Task: estimate the PBEsol result for the yttrium scandium indium nitride YScInN3 (Imm2).
Answer: CBM effective mass 0.38 m0

Task: estimate the LDA result for MgGeO3 (P4mm) (pressure: 1.5 GPa).
Answer: CBM effective mass 0.25 m0